{"compound": "initially bare amorphous HfO2, then modified (O replaced by 2 Cl: 0.8 per nm²)", "system": "recoil ejection of HfCl from the surface, kick along the outward normal to the group HfCl as a whole with ligands that it shared with its neighbours, which has 5 Hf-O and 1 Cl-Hf bonds to the surface and whose Hf lies 1.50 Å below the highest atom, 1.19 nm² cell at 0 K, one trajectory after a recoil of 20.46 eV, the departing fragment being the kicked atoms with any ligands that hung on them, less any that have broken away", "method": "r2SCAN molecular dynamics", "remark": "a learned potential made the glass", "decelerating force on the departing fragment at 110.76 fs [eV/Å]": 0.96, "decelerating force on the departing fragment at 137.45 fs [eV/Å]": 0.27, "decelerating force on the departing fragment at 163.75 fs [eV/Å]": 1.86, "decelerating force on the departing fragment at 194.62 fs [eV/Å]": 3.62, "decelerating force on the departing fragment at 231.51 fs [eV/Å]": 2.13, "decelerating force on the departing fragment at 273.51 fs [eV/Å]": 2.95}